{"formula": "Pd6Ga", "sg": "R-3, No. 148", "xc": "GGA-PBEsol", "remark": "doubtful: the cell is unstable against strain in DFT", "elastic constant C11 [GPa]": 289.6, "elastic constant C12 [GPa]": 169.4, "elastic constant C13 [GPa]": 122.1, "elastic constant C33 [GPa]": 283.6, "elastic constant C44 [GPa]": 20.40}